Q: What does r2SCAN+rVV10 give for the reaction As-As + H2 → As-H + H-As of one molecule with one As-As bond in amorphous As2Se3 (at one 2.54 Å bond picked as typical, with the attacked As bonded to 2 Se and 1 As, and the leaving As to 2 Se and 1 As at angles of 86° and 96° to the bond, in the product) (remark: a learned potential made the glass)?
A: The net atomic charge on the attacked As (Bader) is 0.59 e, the leaving As Bader charge is 0.58 e, the partial charge (Bader) on the attacking H of the molecule is -0.24 e and the q_Bader(transferred H) is -0.21 e.